Calculated properties

Q: What does MEAM (force field) give for MnFe2Co8Ni intermetallic in Cmm2, no. 35?
A: The atomic volume is 11 Å3/atom.

Task: estimate the GW (G₀W₀@PBE) result for zinc-blende cadmium selenide in F-43m, no. 216 (+2.25% shear strain between [001] and [110]).
Answer: calculated energy gap 1.2 eV
In experiments on unstrained CdSe (zincblende, F-43m), the band gap is 1.7 eV (300 K).